First-principles data

Task: estimate the DFT-r2SCAN result for Y4AuAl12(111) surface (Im-3m, #229) (3 Al termination above Y4Al6).
Answer: work function φ 4.23 eV